DFT results

At the SevenNet-0 (machine-learned potential) level, orthorhombic ordered Cu<sub>3</sub>Sn<sub>0.5</sub>Ge<sub>0.5</sub> in No. 25 (+2% uniaxial strain parallel to [001]) shows a volume per atom of 13.7 A^3/atom.